Simulation summary

With DFT-PBEsol, we obtain for a slab cut parallel to the (11-20) plane of Ta2Nb2C3 (≈8-Å-thick layer with the outermost Ta substituted by W, indices in the ordered crystal's lattice basis) an E_vac − E_F of 4.08 eV.

With r2SCAN+SOC, we obtain for CaScSb in P4/nmm a density of states within about 0.4 eV of the Fermi energy of 0.815 states/eV per atom.

With DFT-r2SCAN, we obtain for a (10-10)-oriented Hf2Ni4ZnAl surface in P-3m1 (10.5 Å thick layer) a ⟨d_NN⟩ of 2.426 Å, a separation of the film's two opposite outermost atomic planes of 9.127 Å and a closest atom–atom distance of 2.353 Å.

Calculations on the (11-20) surface of HfCu2 in P6/mmm (8.4 Å film) with r2SCAN+rVV10 yield an E_surf of 2.43 J m-2.

With TM, we obtain for Te substituting for P (6-fold site) in KP in P212121 (1 in 16) a total spin moment per cell of 1 Bohr magnetons and a highest spin magnetic moment among all atomic sites of 0.212 Bohr magnetons.

Calculations on a (010)-oriented V5Ir surface in Cmmm (6.2 Å thick layer) with DFT (LDA) yield an E_vac − E_F of 4.47 eV.

With HSE12s, we obtain for the point defect Va_C⁰ in TiVCSi in Pmm2 (simulation box of 32 atoms) a density of states within about 0.4 eV of the Fermi energy of 0.481 states/eV per atom.

Calculations on an atomically thin sheet of In4S3Se3 in Pm (1-layer slab) with sX-LDA yield a computed E_g (direct) of 1.037 eV.

Calculations on a (010)-oriented Mg3WO6 surface in P21/c (10.6 Å thick layer) with DFT-HSE06 yield a computed E_g (direct) of 4.383 eV.

Calculations on CsGaP in Immm with DFT-HSE06 yield a density of states within about 0.4 eV of the Fermi energy of 0.102 states/eV per atom.

With LAK, we obtain for Co2AlSiGe2 in P-4m2 (remark: doubtful: it includes the strain energy of another functional's geometry) a mixing enthalpy with respect to P4/nmm CoSiGe and P4/nmm CoAlGe of -14.19 meV/atom.

Calculations on Pd substituting for Ni in Y2NiAl4Si2 in C2/m (1 in 4) with DFT-r2SCAN yield a density of states within about 0.4 eV of the Fermi energy of 0.312 states/eV per atom.

With PET-OMAD-S (machine-learned potential), we obtain for a neutral Mo vacancy (site 2 of 3) in TaMo3SSe7 in P3m1 (36-atom cell, from the pure elements) (remark: doubtful: it includes the strain energy of another functional's geometry) a formation enthalpy of 5.02 eV.

Calculations on the point defect Se_S in BaS2 in C2/c (1 out of 16) with DFT-r2SCAN yield a ΔE_sub of 0.16 eV.

With DFT (LDA), we obtain for SrPb2Te3 in P-3m1 (remark: doubtful: it includes the strain energy of another functional's geometry) a formation energy per atom of -0.79 eV/atom.

Calculations on a slab cut parallel to the (110) plane of ThSb (roughly 11 angstroms thick) with DFT-HSE06 yield a density of states within about 0.2 eV of the Fermi energy of 0.637 states/eV per atom.

Calculations on PtGaSi in F-43m with AM05 yield a density of states within about 0.4 eV of the Fermi energy of 0.312 states/eV per atom.

With r2SCAN+SOC, we obtain for a (10-10)-oriented La6RuSn2 surface in P-62m (21.8 Å thick layer) a density of states within about 0.2 eV of the Fermi energy of 1.022 states/eV per atom.

With DFT-HSE06, we obtain for a (100)-oriented AcZnPO surface in P4/nmm (18.3 Å thick layer) a conduction band minimum below the vacuum level of 2.39 eV.

With DFT-HSE06, we obtain for a (11-20)-oriented Ba2SeTe surface in R-3m (4.8 Å thick layer) a computed E_g (direct) of 3.162 eV.

With HSE12s+SOC, we obtain for a (110)-oriented Sr2Ta2O7 surface in C2/m (5.6 Å thick layer) a VBM depth below vacuum of 7.68 eV.

With DFT-PBEsol, we obtain for the point defect I_Se (3-fold site) in a sheet of HfSe3 (1 out of 48) an E_vac − E_F of 5.14 eV.

With DFT-PBEsol, we obtain for the point defect Ge_Si (site 2 of 4) in WSi4C5 in P3m1 (1 out of 16) a density of states within about 0.4 eV of the Fermi energy of 0.202 states/eV per atom.

With r2SCAN+rVV10, we obtain for the (100) surface of CaRhNiSi2 in I-4m2 (4.0 Å film) an E_vac − E_F of 4.12 eV.